Calculated properties

Within r2SCAN, the 99Ru Mössbauer spectrum of CaCrRuP2 (I-4m2) is found to have a δIS (Ru, rel. to Ru metal) of -0.40 mm/s, an e²qQ for Ru of 0.25 mm/s, a Vzz at the Ru nucleus of 3.19 ×10²¹ V/m² and a quadrupole asymmetry parameter for ruthenium of 0.00.

The 99Ru Mössbauer spectrum of Nb6NiRu (I4/mmm) was studied in r2SCAN, where its δIS (Ru, rel. to Ru metal) equals 0.19 mm/s, its e²qQ for Ru equals -0.94 mm/s, its Vzz at the Ru nucleus equals -12.2 ×10²¹ V/m² and its quadrupole asymmetry parameter for ruthenium equals 0.00.

Within r2SCAN, ruthenium-99 Mössbauer spectra of MoRu (Cmmm) is found to have a δIS (Ru, rel. to Ru metal) of 0.04 mm/s, an e²qQ for Ru of 0.24 mm/s, a Vzz at the Ru nucleus of 3.10 ×10²¹ V/m² and a quadrupole asymmetry parameter for ruthenium of 0.49.

Within r2SCAN, ruthenium-99 Mössbauer spectra of RhRuY3 (P2_1/c) is found to have a δIS (Ru, rel. to Ru metal) of 0.09 mm/s, an e²qQ for Ru of 0.57 mm/s, a Vzz at the Ru nucleus of 7.36 ×10²¹ V/m² and a quadrupole asymmetry parameter for ruthenium of 0.78.

Within r2SCAN, ruthenium-99 Mössbauer spectra of CrF6Ru (R-3) is found to have a δIS (Ru, rel. to Ru metal) of -0.78 mm/s, an e²qQ for Ru of 1.51 mm/s, a Vzz at the Ru nucleus of 19.5 ×10²¹ V/m² and a quadrupole asymmetry parameter for ruthenium of 0.00.

Within r2SCAN, ruthenium-99 Mössbauer spectra of In3La8Ru (P6_3mc) is found to have a δIS (Ru, rel. to Ru metal) of 0.18 mm/s, an e²qQ for Ru of 0.33 mm/s, a Vzz at the Ru nucleus of 4.21 ×10²¹ V/m² and a quadrupole asymmetry parameter for ruthenium of 0.00.

Ruthenium-99 Mössbauer spectra of BRuW (Pnma) was studied in r2SCAN, where its δIS (Ru, rel. to Ru metal) equals -0.07 mm/s, its e²qQ for Ru equals -0.53 mm/s, its Vzz at the Ru nucleus equals -6.85 ×10²¹ V/m² and its quadrupole asymmetry parameter for ruthenium equals 0.21.

Within r2SCAN, ruthenium-99 Mössbauer spectra of CoLa8Pd2Ru (P2/m) is found to have a δIS (Ru, rel. to Ru metal) of 0.47 mm/s, an e²qQ for Ru of -0.31 mm/s, a Vzz at the Ru nucleus of -4.01 ×10²¹ V/m² and a quadrupole asymmetry parameter for ruthenium of 0.18.

The 99Ru Mössbauer spectrum of PrRuSn (Pnma) was studied in r2SCAN, where its δIS (Ru, rel. to Ru metal) equals -0.48 mm/s, its e²qQ for Ru equals 0.57 mm/s, its Vzz at the Ru nucleus equals 7.30 ×10²¹ V/m² and its quadrupole asymmetry parameter for ruthenium equals 0.31.

The 99Ru Mössbauer spectrum of Nb2RuB2 (P4/mnc) was studied in r2SCAN, where its δIS (Ru, rel. to Ru metal) equals -0.04 mm/s, its e²qQ for Ru equals -0.20 mm/s, its Vzz at the Ru nucleus equals -2.62 ×10²¹ V/m² and its quadrupole asymmetry parameter for ruthenium equals 0.00.

Within r2SCAN, the 99Ru Mössbauer spectrum of ScRuPdIn (F-43m) is found to have a δIS (Ru, rel. to Ru metal) of -0.58 mm/s and an e²qQ for Ru of 0.00 mm/s.

Within r2SCAN, ruthenium-99 Mössbauer spectra of Gd4O19Ru6 (I23) is found to have a δIS (Ru, rel. to Ru metal) of -0.04 mm/s, an e²qQ for Ru of -0.92 mm/s, a Vzz at the Ru nucleus of -11.9 ×10²¹ V/m² and a quadrupole asymmetry parameter for ruthenium of 0.35.